Calculated properties

## CoCp2 adsorbed on fluorinated bixbyite In2O3(111), with 3.4 bridging F per nm², intact molecule, surface coverage 0.56 nm^-2
r2SCAN+rVV10 results
remark: a self-trapped state could be lower; the gap nearly closes, so it's sensitive to the cell and method; a bond of the surface opens
E_ads,nl (nonlocal dispersion part of the adsorption energy): -0.49 eV

## hydroxylated monoclinic ZrO2(-111), with 4.5 bridging OH per nm², B atom (in BCl2; bonded to 2 Cl, and to 2 O of the surface) of the adsorbed product of the step O-H* + BCl3 → O-BCl2* + HCl, coverage 0.75 per nm²
r2SCAN ΔSCF on r2SCAN+rVV10 geometries results
remark: not checked against measurements; the product may have lower forms
ΔE_B(B 1s) relative to B bound to 3 Cl in BCl₃(g): -3.07 eV
B 1s BE shift, initial-state part (reference: B bonded to 3 Cl in gas-phase BCl₃): -1.83 eV
screening contribution to the B 1s binding energy shift with respect to B bound to 3 Cl atoms in gaseous BCl₃: -1.24 eV

## amorphous In-Ga-Zn-O (In:Ga:Zn = 1:1:2), O atom (bonded to 2 In and 2 Zn; 3.06 Å from the defect) at interstitial H (charge -1; as H on metal; nearest metals Zn at 1.6 Å, Zn at 1.9 Å, Ga at 2.5 Å, Zn at 2.6 Å and Ga at 3.0 Å)
HSE06 on r2SCAN geometries results
remark: such values missed their lab check; a learned potential made the glass; usually not the lowest form at this charge; the sign means little, as η is near 1
¹⁷O QCC (C_Q): -3.36 MHz

## clean Ga-adatom GaN(0001)-(2×2) surface, reaction B(C2H5)3(g) → B(C2H5)2* + C2H5* (dissociative adsorption; B(C2H5)2 goes to the Ga adatom and C2H5 to the Ga rest atom) at an adatom and the nearest rest atom (bare Ga and bare Ga), 1.05 nm² supercell
r2SCAN+rVV10 results
bond distance of the new B-Ga bond in the product state: 2.15 angstrom
bond distance of the new C-Ga bond in the product state: 2.01 angstrom